Computed values

Task: estimate the optB88-vdW on rev-vdW-DF2 geometries result for an ordered monolayer of the amine C6H7N (R-NH2 → RNH2*, R = phenyl) on bare Ni(111) substrate (packing density 4.81 molecules/nm², 2 per supercell) (remark: not checked against measurements; uncertain by about 0.2 μB).
Answer: Δμ_spin of the ferromagnetic slab (coated − uncoated) -0.3 μB per molecule

Q: What does r2SCAN+rVV10 on rev-vdW-DF2 geometries give for an ordered monolayer of the alkyne C12H5F17 (R-C≡CH → RCC* + ½ H2, R = 1H,1H,2H,2H-perfluorodecyl) on bare Co(0001) (3.17 molecules per nm², 1 per cell) (remark: not checked against measurements; uncertain by about 0.2 μB)?
A: The Δμ_spin of the ferromagnetic slab (coated − uncoated) is 0.1 μB per molecule.